## pristine Ti(0001), adsorbed product of the step SiH4 → SiH3* + H*, at a coverage of 0.84/nm²
r2SCAN on r2SCAN+rVV10 geometries results
remark: the product may have lower forms
work function after adsorption: 4.52 eV

## short-circuited Ir(111)/Hf₀.₅Zr₀.₅O₂(111)/Ir(111) capacitor with the film in the ferroelectric Pca2_1 phase, 6 cation planes thick, ordered alloy, fcc Ir strained to fit the film, abrupt single-domain model, polarization counted from cubic fluorite, with 1/2 O added for each outermost cation at its top interface, at the top electrode
PBEsol on r2SCAN+rVV10 geometries results
remark: the same calculation in r2SCAN+rVV10 missed its lab check; includes any change in the interface's bonding
change in electron barrier height on polarisation reversal (pointing away from the electrode minus towards it): 0.24 eV

## α-cristobalite SiO2(101) with 4.9 single silanols per nm², N atom (in C8H17FeN2; bonded to 2 C and Fe; accepting an H bond from O; one of 2 alike) of the adsorbed product of the step O-H* + Fe(iPr-amd)2 → O-Fe(iPr-amd)* + HiPr-amd (iPr-amd = N,N'-diisopropylacetamidinato), coverage 0.61 per nm²
r2SCAN ΔSCF on r2SCAN+rVV10 geometries results
remark: not checked against measurements; the product may have lower forms
N 1s binding-energy shift excluding final-state relaxation, relative to N coordinated to 3 H in gaseous NH₃: 0.58 eV

## additional He atom in a-Ti₄₂Si₈N₅₀, in one cell, at the most stable site, with nearby atoms Ti 2.34, N 2.52, N 2.80 Å away
DFT-r2SCAN results
remark: a most stable site has a host atom moved to another place, and a lower one may have been missed; a learned potential made the glass
Bader effective charge of He: -0.05 e
He partial volume (approx.): 2.5 Å³
Δr_max over all host atoms (found for Si): 1.61 Å

## gaseous NbH3(SiH3)Cp
ωB97X-D3(BJ) results
dipole moment μ: 4.12 D

## NH₂/NH-terminated β-Si₃N₄(10-10) (4.5 NH₂/nm², 4.5 NH/nm²), etch step (*N)3SiF + HF(g) → (*N)2SiF2 + *NH (HF breaking the Si-N back bond, with a neighbouring group of the surface as the proton's relay), 1.32 nm² supercell
transition-state theory on RPBE//r2SCAN+rVV10 results
remark: r2SCAN+rVV10 missed its lab check on barriers
common logarithm of the rate in s⁻¹ per empty site for crossing the barrier from the gas at 1 Torr and 250 °C: -10.7
common logarithm of the rate in s⁻¹ per empty site for crossing the barrier from the gas at 1 Torr and 600 °C: -5.3
log₁₀ of the surface reaction rate constant k (s⁻¹) from the adsorbed state at 25 °C: -20.4
log₁₀ of the surface reaction rate constant k (s⁻¹) from the adsorbed state at 250 °C: -6.3
log₁₀ of the surface reaction rate constant k (s⁻¹) from the adsorbed state at 600 °C: 1.3

## the reaction SiH3N(CH3)2* → N(CH3)2* + SiH3* on Si-terminated C54-TiSi2(111) precovered with 8.8 Si per nm², 1.36 nm² cell
r2SCAN+rVV10//rev-vdW-DF2 results
remark: the same calculation in rev-vdW-DF2 missed its lab check on clean surfaces' barriers
activation barrier relative to the adsorbed reactant: 0.61 eV
reverse activation barrier from the separately adsorbed products: 0.90 eV
ETS − E(gas-phase reactant): -0.37 eV

## amorphous In-Zn oxide (In:Zn = 5:1), In atom (bonded to 5 O at 2.08 to 2.18 Å), defect-free, quenched sample 6
LAK on r2SCAN geometries results
remark: such values missed their lab check, which had only other elements; a learned potential made the glass
nuclear quadrupole interaction constant C_Q(¹¹⁵In): 208 MHz

## (Ca, Hf) co-doped layered hexagonal AlN with 16.7% Ca and 16.7% Hf on the cation sites, layers held flat, epitaxially strained to the (0001) plane of the wurtzite phase at +2% biaxial strain, single Al₃₂Ca₈Hf₈N₄₈ SQS
DFT-r2SCAN results
remark: not checked against measurements
relative energy with respect to the wurtzite film: 208.6 meV per formula unit

## N_O near the a-Al₂O₃/a-InGa₃Zn₂O₈ interface, 1.1 Å from interface 1 in a-InGa₃Zn₂O₈, coordinated by 2 Ga and 1 In
DFT-HSE06 results
remark: one site in one model; a metastable level; the glass itself may hold the carrier; includes a wider rearrangement of the stack; not converged with the cell's size; this method missed its lab check; includes rebonding
E − EV of amorphous InGa₃Zn₂O₈ for the vertical +1 → +2 transition: 0.47 eV
Franck-Condon relaxation energy in charge state +2 after the vertical transition from +1: 1.95 eV
configuration coordinate displacement ΔQ for the +2/+1 transition: 5.5 amu^½ Å

## bare α-Al2O3(0001), Br atom (bonded to Br) of intact adsorbed Br2, coverage 0.73 per nm²
r2SCAN ΔSCF on r2SCAN+rVV10 geometries results
remark: not checked against measurements; less sure, as electrons probably drifted into a level that the hole pulls down; a charge-transfer final state, so the main line may lie higher
Br 3d5/2 core-level shift with respect to Br bound to another Br in gaseous Br₂: -2.85 eV
screening contribution to the Br 3d5/2 binding energy shift vs. Br bonded to Br in gaseous Br₂: -2.27 eV

## indium zinc oxide (amorphous, 2 In per 1 Zn), O atom (bonded to 3 In and 1 Zn; 2.73 Å from the defect) at an O vacancy holding one H (charge -1; as H on metal; the missing O was bonded to 3 In; nearest metals In at 1.9 Å, In at 2.0 Å, In at 2.7 Å, Zn at 3.0 Å and Zn at 3.1 Å)
LAK on r2SCAN geometries results
remark: such values missed their lab check; a learned potential made the glass; it may ionize in a larger cell; metals trap two of the electrons, and in HSE06 such forms are almost never as stable as charge +1
¹⁷O C_Q: 3.99 MHz

## oxygen-vacancy–fluorine complex near the interface of o-Hf₀.₅Zr₀.₅O₂(100) grown on a-SiO₂, at a depth of 3.0 Å in orthorhombic Hf₀.₅Zr₀.₅O₂, measured from interface 1
DFT-r2SCAN results
remark: one site in one model; a nearby site is lower; a lower state of another sort isn't counted; not checked against measurements
binding energy (positive if bound) relative to interstitial F 3.5 Å into the orthorhombic Hf0.5Zr0.5O2 (Fermi level at the VBM of orthorhombic Hf0.5Zr0.5O2): 3.16 eV
binding energy (positive if bound) relative to interstitial F 3.5 Å into the orthorhombic Hf0.5Zr0.5O2 (Fermi level at mid-gap of orthorhombic Hf0.5Zr0.5O2): 3.16 eV

## indium gallium oxide (amorphous, 1 In per 1 Ga), Ga atom (bonded to 5 O; 3.27 Å from the defect) at an O vacancy holding two H (charge 0; as two H on metals; the missing O was bonded to 2 In and 2 Ga; nearest metals Ga at 2.2 Å, Ga at 2.2 Å, In at 2.3 Å, In at 2.8 Å and In at 3.4 Å)
DFT-r2SCAN results
remark: such values missed their lab check; a learned potential made the glass
NQCC C_Q for Ga-71: 7.7 MHz
electric field gradient asymmetry parameter: 0.49

## a-Ga₂O₃, O atom (bonded to 3 Ga; 2.69 Å from the defect) (the higher in coupling of 2 such) at an O vacancy (charge +2; the missing O was bonded to 3 Ga; nearest metals Ga at 1.9 Å, Ga at 2.4 Å, Ga at 2.7 Å, Ga at 3.0 Å and Ga at 3.2 Å)
HSE06 on r2SCAN geometries results
remark: such values missed their lab check; a learned potential made the glass
¹⁷O C_Q: 6.51 MHz

## gaseous SnF(OH)2, name: fluorodihydroxotin
binary-encounter-Bethe (BEB) theory on Hartree-Fock orbitals with an ωB97M-V threshold results
remark: this method missed its lab check
peak electron-impact TICS: 7.46 Å²